DFT results

With optB88-vdW, we obtain for arsenic substituting for selenium in PtTaSe2Te2 [P-3m1] (1 of 8 replaced) a substitution energy of 0.40 eV.

Calculations on zinc substituting for gallium in AlGa2Ca5 [Fmmm] (1 of 8 replaced) with HSE06 yield a substitution energy of 0.65 eV.